compound, symmetry, system, functional, remark, result
monoclinic Ga₃AlP₂Sb₂, "Pm, #6", "Ge_{Ga} defect (site 3 of 3), site fraction 1/12", DFT-PBEsol, -, calculated ε(lowest unoccupied) − ε(highest occupied) 0.000 eV
triclinic potassium tribromide (KBr₃), "P1̄, #2", "(0 1 0)-oriented surface, film thickness 12.3 Å", DFT-HSE06, -, ionisation energy 6.48 eV
tetragonal ScZrBi, "P4/nmm, #129", "(1 0 0)-oriented surface, film thickness 10.6 Å", DFT-HSE06, doubtful: it includes the strain energy of another functional's geometry, γ_surf 1.26 J m⁻²
triclinic BiAs₂S₄, "P1, #1", "Te_{As} defect (site 4 of 4), site fraction 1/8", MS-PBEl, -, calculated largest spacing between adjacent energy levels near the Fermi level 0.878 eV; calculated ε(lowest unoccupied) − ε(highest occupied) 0.335 eV
hexagonal Y₅Sb₃, "P6₃/mcm, #193", "Pb_{Sb} defect, site fraction 1/12", OFR2, doubtful: it includes the strain energy of another functional's geometry, substitution energy E_sub 1.01 eV
CaIr2Ge2, I4/mmm, "neutral Ge vacancy, 25-atom cell", DFT-PBEsol, -, D(E) averaged from about 0.4 eV below to about 0.4 eV above EF 0.454 states/eV per atom
CsCl-type YAl, -, "Al_{Y}× defect, Al-rich environment, 32 atoms per supercell", LAK, doubtful: it includes the strain energy of another functional's geometry, ΔEf 0.32 eV
tetragonal YAgCu, "I4mm, #107", "(1 1 0)-oriented surface, film thickness 10.0 Å", DFT-HSE06, doubtful: it includes the strain energy of another functional's geometry, γ_surf 1.01 J m⁻²
KFeAgF6, C2, -, DFT-r2SCAN, -, volume 16.7 Å³ per atom
ZrTeSe, Cm, -, DFT (LDA), -, volume 23.1 Å³ per atom
triclinic Cs₂SnHg₂Te₄, "P1̄, #2", -, DFT-PBEsol, -, length of lattice vector a 4.688 angstrom; b lattice parameter 8.727 angstrom; length of lattice vector c 8.824 angstrom
Ba2PdCuP2, P-6m2, "(11-20) surface, 6.2 Å film", DFT-PBEsol, -, γ_surf 0.90 J m⁻²
trigonal MoVSe₂Te₂, "P3m1, #156", "W_{Mo} defect, site fraction 1/4", DFT-r2SCAN, doubtful: it includes the strain energy of another functional's geometry, substitution energy E_sub 0.53 eV
beta-KP₂SbSe₆, -, "Ba_{K} defect, site fraction 1/4", DFT-HSE06, doubtful: it includes the strain energy of another functional's geometry, substitution energy E_sub -1.42 eV
monoclinic nickel phosphorus triselenide (NiPSe₃), "C2/m, #12", "2D slab, 2L", r2SCAN+rVV10, not the ground state, average nearest-neighbor distance ⟨dNN⟩ 2.272 angstrom; out-of-plane distance between the outermost atoms 9.817 angstrom; mean spacing of neighbouring layers 6.622 angstrom
Ag2CdSiS4, I-42m, "(100) surface, 11.0 Å film", DFT-r2SCAN, -, CBM depth below vacuum 4.92 eV
rhombohedral CsLaTe₂, "R3m, #160", -, SG4, -, average high-frequency dielectric constant 6.131; mean long-wavelength refractive index 2.476; birefringence (ne − no) -0.298
Cs2S, Pnma, "(110) surface, 13.5 Å film", DFT-r2SCAN, -, CBM depth below vacuum 0.61 eV
orthorhombic TiGeO₄, "Pmc2₁, #26", "Cl_{O} defect (next to 2 Ge and 1 Ti), site fraction 1/16", DFT-PBEsol, "doubtful: the moment doesn't fit the electron count, so bands are partly filled on this k-mesh", cell spin magnetic moment 0.860 μ_B; maximum local spin moment 0.178 μ_B
hexagonal HfNiAl, "P6̄2m, #189", "Au_{Ni} defect (6-fold site), site fraction 1/9", LAK, doubtful: it includes the strain energy of another functional's geometry, substitution energy E_sub 0.79 eV
rhombohedral RaSrBr₄, "R3̄m, #166", "V_{Br}× defect (10-fold site), simulation box of 24 atoms", DFT-HSE06, -, calculated largest spacing between adjacent energy levels near the Fermi level 4.199 eV; calculated ε(lowest unoccupied) − ε(highest occupied) 0.425 eV; cell spin magnetic moment 1 μ_B; maximum local spin moment 0.031 μ_B
orthorhombic MgCd₂S₃, "Cmc2₁, #36", "(1 0 0)-oriented surface, film thickness 18.4 Å", rVV10, -, CBM depth below vacuum 4.48 eV
cubic LiPd₂, "Fd3̄m, #227", "Pd_{Li}× defect, Li-rich environment, 24 atoms per supercell", PET-OMAD-S (machine-learned potential), -, ΔEf 1.54 eV
beta-gallium(II) sulfide, -, "Al_{S} defect, site fraction 1/16", SevenNet-l3i5 (machine-learned potential), doubtful: it includes the strain energy of another functional's geometry, substitution energy E_sub 2.99 eV